hybrid DFT (HSE06) run on C18H30O2 [P-1] finished: computed electronic band gap = 4.40 eV
DFT (r2SCAN) run on BiCuO2 [C2/m] finished: second-order elastic constant C46 = 6.8 GPa
DFT (r2SCAN) run on Ni₁₂MnSb₃ [P4/mmm, #123] finished: computed electronic band gap = 0.00 eV
DFT (r2SCAN) run on CuTl₂AsO₄ [P2₁, #4] finished: EFG tensor eigenvalue Vzz for Cu = -9.31 ×10²¹ V/m², EFG asymmetry (Cu) = 0.31, abs(CQ) for Cu = 49.5 MHz, max. NQR freq. (Cu) = 25.1 MHz, EFG tensor eigenvalue Vzz for As = 4.87 ×10²¹ V/m², EFG asymmetry (As) = 0.62
DFT (r2SCAN) run on YSc2Zn3 [P4/mmm] (remark: metallic, and in good metals electrons carry most of the heat) finished: Pugh's ratio B/G = 1.69, compressional wave velocity = 5.10 km/s, transverse speed of sound = 2.93 km/s, average acoustic velocity = 3.26 km/s, TD = 359 K, amorphous limit of the lattice thermal conductivity = 0.83 W m⁻¹ K⁻¹
DFT (r2SCAN) run on GaNb₃Si [Cmmm, #65] (remark: metallic, and in good metals electrons carry most of the heat) finished: Pugh's ratio B/G = 1.65, compressional wave velocity = 6.71 km/s, transverse speed of sound = 3.89 km/s, average acoustic velocity = 4.31 km/s, TD = 506 K, amorphous limit of the lattice thermal conductivity = 1.3 W m⁻¹ K⁻¹
DFT (r2SCAN) run on CoTeSe₂ [C2/m, #12] finished: density of states at the Fermi level with spin-orbit coupling = 0.38 per eV per atom
r2SCAN+U run on copper molybdate (CuMoO₄) [P2/c, #13] finished: net magnetic moment μ = 0.00 μB per atom
DFT (r2SCAN) run on gamma-ZrH [P42/mmc] finished: ρ × λ (worst axis) = 20.5 ×10⁻¹⁶ Ω m²
r2SCAN+rVV10 run on ULi₂Cs₂Se₄ [C2/m, #12] finished: mean atomic volume = 29.1 Å³/atom
DFT (r2SCAN) run on RuTcZr₂ [Fm3̄m, #225] finished: interband contribution to ε2 at 3 eV = 30, interband contribution to ε2 at 5 eV = 12
DFT (r2SCAN) run on Sc4FeTe [C2/c] finished: density of states at the Fermi level with spin-orbit coupling = 0.48 per eV per atom